First-principles data

r²SCAN+rVV10 gives Re_3 on single-layer WSe2 (unreacted adsorbed state) (remark: this method missed its lab check; rests on an intact structure that is metastable against reacting with the surface; the flat form may be barely stable, or a saddle) an energy of the heaped or upright form less the flat-lying form of -0.73 eV. DFT-r2SCAN gives InSb (space group F-43m) (in tension along [111], other stresses relaxed) an energy relative to the unstrained structure at 1% tensile strain of 0.8 meV atom⁻¹, an energy relative to the unstrained structure at 2.5% tensile strain of 4.9 meV atom⁻¹, an energy relative to the unstrained structure at 5% tensile strain of 19.2 meV atom⁻¹, an energy relative to the unstrained structure at 7.5% tensile strain of 42.0 meV atom⁻¹, an energy relative to the unstrained structure at 10% tensile strain of 72.3 meV atom⁻¹ and an energy relative to the unstrained structure at 12.5% tensile strain of 108.5 meV atom⁻¹. r²SCAN+rVV10 predicts that the reaction Ru(EtCp)2 → C14H17Ru* + H* (by C-H scission; Ru(EtCp)2 = bis(ethylcyclopentadienyl)ruthenium) at a full inhibitor layer of 3-hexyne (bound by hexyne → C6H9* + ½ H2; 3.4 per nm²) on bare (110) face of tungsten (1.48 nm² surface unit cell) (remark: an unconfirmed saddle) has a Bader partial charge on the reacting C atom in the transition-state structure of -0.23 e and a Bader partial charge on the reacting H atom in the transition-state structure of -0.17 e. r²SCAN + harmonic transition-state theory gives a Si dangling bond (backed by one Ge, one O and one Si) near the interface of HfO2/SiO2 on Si0.75Ge0.25(001) strained to Si (0.6 Å into the Si0.75Ge0.25 from interface 1, the upper (001) face of Si0.75Ge0.25 against SiO2, total charge 0, reaction: Si-H → H in one of that atom's back bonds) (remark: one path at one site in one model; only H's modes are counted, with one too many at the saddle; no tunnelling; the same calculation in HSE06 missed its lab check) a forward-rate isotope ratio, H over D, at T = 125 °C of 1.3 and a forward-rate isotope ratio, H over D, at T = 400 °C of 1.2. r²SCAN+rVV10 gives Sc-substituted wurtzite GaN (8.33% cation-site substitution) ((0001)-oriented film at -1% biaxial strain, single Ga44Sc4N48 special quasirandom structure) (remark: not checked against measurements) a longitudinal acoustic velocity along c (open circuit) of 8.02 km/s. ωB97X-D3(BJ) gives gaseous In(OAc) (name: (acetato)indium) a zero-point energy correction of 1.381 eV, an ω_min (harmonic) of 45 cm⁻¹ and a maximum harmonic vibrational wavenumber of 3190 cm⁻¹. r²SCAN+rVV10 gives Al-substituted wurtzite Ga0.75Sc0.25N (33.3% cation-site substitution) (zero external stress, random alloy modelled by one Ga20Al16Sc12N48 SQS, no domain walls) (remark: this method missed its lab check) a piezoelectric tensor component d33 of 11.0 pm/V, a piezoelectric tensor component d31 of -4.2 pm/V, a piezoelectric tensor component d15 of -3.1 pm/V and a clamped-film piezoelectric coefficient d33,f along c of 6.97 pm/V. harmonic transition-state theory on RPBE//rev-vdW-DF2 gives Al(CH3CH(CH2)CH3)Cl* decomposition to Al(CH3CH(CH2)CH3)* + Cl* on the aluminum-terminated (100) surface of RuAl a 200 °C forward rate constant, log10(k/s⁻¹) of 8.1, a 300 °C forward rate constant, log10(k/s⁻¹) of 9.0, a 400 °C forward rate constant, log10(k/s⁻¹) of 9.6 and a log₁₀(k_−1/s⁻¹), reverse step, per site with θ = 1 for each reacting adsorbate, T = 300 °C of 11.5.